Task: estimate the r²SCAN result for YFeAl3 (Pnma, No. 62).
Answer: Néel temperature 446 K, mean-field ordering temperature 617 K, paramagnetic Curie–Weiss temperature 257 K, spin-wave bandwidth 314 meV and fastest spin-wave speed 40 km/s

Task: estimate the r²SCAN result for KTlSO4 (P2_1/m, No. 11).
Answer: volume 18.0 Å3/atom

Q: What does r²SCAN give for HgZnS2 (P3m1, No. 156)?
A: The C11 is 89.8 GPa, the C12 is 49.3 GPa, the C13 is 46.8 GPa, the C33 is 130 GPa, the C44 is 19.3 GPa and the C14 is 0.2 GPa.

Task: estimate the r²SCAN result for AlHf4N2S (P-6m2, No. 187).
Answer: principal component of the electric field gradient at the aluminum site -4.56 ×10²¹ V/m², asymmetry parameter of the electric field gradient at Al 0.00, size of the Al NMR quadrupolar coupling CQ 16.2 MHz, frequency of the uppermost Al NQR line 4.85 MHz, principal component of the electric field gradient at the nitrogen site -0.04 ×10²¹ V/m² and asymmetry parameter of the electric field gradient at N 0.00

Task: estimate the r²SCAN result for MgPtZn (Amm2, No. 38).
Answer: lightness in the CIE L*a*b* color space 83, CIE a* 2, yellowness (b*) 6 and chroma (C*ab) 6

Task: estimate the r²SCAN+rVV10 shifted to the HSE06 gap result for RbFeSeS (C2/m, No. 12).
Answer: theoretical absorption onset energy minus bandgap 0.12 eV, photon energy at which the direct absorption coefficient reaches 10 μm⁻¹ 2.48 eV, absorption coefficient at 589 nm from direct transitions 0.00 per μm and ideal solar cell efficiency for a 0.5 μm thick absorber with direct absorption only 15.8 %

Task: estimate the r²SCAN result for Ba2LuO3Br (P4/nmm).
Answer: per-atom electron population of the occupied Ba(5p) states 5.9, band center ε_5p − E_VBM of occupied Ba states -11.20 eV, per-atom electron population of the occupied Lu(5d) states 1.4, band center ε_5d − E_VBM of occupied Lu states -2.05 eV, per-atom electron population of the occupied Lu(4f) states 14 and band center ε_4f − E_VBM of occupied Lu states -1.53 eV

Q: What does r²SCAN give for Eu2Sc2Ge2O (I4/mmm, No. 139)?
A: The Bader partial charge averaged over Eu sites is 1.27 e, the Bader partial charge averaged over Sc sites is 1.58 e, the Bader partial charge averaged over Ge sites is -2.11 e and the Bader partial charge averaged over O sites is -1.49 e.

Q: What does r²SCAN give for BaAlTaO5 (C2/c)?
A: The volume is 14.1 Å3/atom.

Q: What does r²SCAN give for Rh3Te2 (P2_1/m, No. 11)?
A: The theoretical fundamental gap including spin–orbit effects is 0.00 eV.

Q: What does r²SCAN+rVV10 give for hexagonal LiAl2(OH)6Br?
A: The size of the Al NMR quadrupolar coupling CQ is 0.511 MHz, the frequency of the uppermost Al NQR line is 0.153 MHz, the principal component of the electric field gradient at the oxygen site is 12.0 ×10²¹ V/m², the asymmetry parameter of the electric field gradient at O is 0.48, the size of the O NMR quadrupolar coupling CQ is 7.40 MHz and the frequency of the uppermost O NQR line is 2.13 MHz.

Q: What does r²SCAN give for Sc4Ni7Ge6 (Im-3m)?
A: The reflectance at 450 nm is 46 %, the reflectance at 550 nm is 50 %, the reflectance at 633 nm is 54 % and the reflectance at 650 nm is 57 %.

Q: What does r²SCAN give for TiMn4Co10Ga5 (R-3m) (remark: metallic, and in good metals electrons carry most of the heat)?
A: The bulk-to-shear modulus ratio is 1.93, the P-wave velocity VP is 6.04 km/s, the transverse sound velocity is 3.34 km/s, the Debye velocity is 3.73 km/s, the Debye temperature TD is 489 K and the minimum lattice thermal conductivity is 1.4 W/(m·K).

Task: estimate the r²SCAN result for RbPdH3 (P63/mmc).
Answer: theoretical bandgap 0.00 eV

Task: estimate the r²SCAN+rVV10 result for PbRhH2F8 (C2/m, No. 12).
Answer: modulus of the Rh atomic spin moment with SO coupling 0.56 Bohr magnetons

Q: What does r²SCAN+U give for PuTiF6 (P-1, No. 2)?
A: The modulus of the Pu atomic spin moment with SO coupling is 4.25 Bohr magnetons, the modulus of the Ti atomic spin moment with SO coupling is 0.72 Bohr magnetons and the net spin moment with SOC is 5.86 μB per formula unit.

Q: What does r²SCAN + SOC give for Co3Sn2 (R-3m)?
A: The orbital moment of Co for c-axis magnetisation is 0.066 Bohr magnetons and the Co orbital moment for magnetization along the a axis is 0.074 Bohr magnetons.

Q: What does HSE06 give for CsGdTe4 (P4/nbm, No. 125)?
A: The theoretical bandgap is 0.77 eV.

Task: estimate the r²SCAN+rVV10 result for C15H10O6Zn (P2/c, No. 13).
Answer: principal component of the electric field gradient at the zinc site -5.58 ×10²¹ V/m², asymmetry parameter of the electric field gradient at Zn 0.50, size of the Zn NMR quadrupolar coupling CQ 16.4 MHz and frequency of the uppermost Zn NQR line 4.72 MHz

Task: estimate the r²SCAN result for AgCdRhF6 (P42nm).
Answer: electron effective mass 1.60 m_0

Task: estimate the r²SCAN+U result for Mg30ZnCoO32 (P4/mmm, No. 123).
Answer: conduction-band density-of-states effective mass 14 m_0, CB effective density of states at 300 K 1.3e+21 cm⁻³, splitting between the lowest CB and the next like-spin CB 1.09 eV, spin splitting between the conduction band edges 1.05 eV, hole DOS mass mdh 17 m_0 and hole effective density of states (Nv) at 300 K 1.7e+21 cm⁻³

Q: What does r²SCAN+rVV10 give for KNaAs3 (Fmmm, No. 69)?
A: The conduction-band density-of-states effective mass is 0.46 m_0, the CB effective density of states at 300 K is 7.9e+18 cm⁻³, the energy difference between the first and second conduction bands is 0.05 eV, the hole effective mass mp* is 0.54 m_0, the hole DOS mass mdh is 0.60 m_0 and the hole effective density of states (Nv) at 300 K is 1.2e+19 cm⁻³.

Q: What does r²SCAN+rVV10 give for CuS2Cl (P21/c)?
A: The ΔE_hull is 0.0 meV atom⁻¹, the cohesive energy (E_coh) is 3.29 eV/atom and the ρ is 3.17 g/cc.

Q: What does r²SCAN+U+rVV10 give for HgMoCl5 (P-1, No. 2)?
A: The ΔHf is -1.01 eV/atom.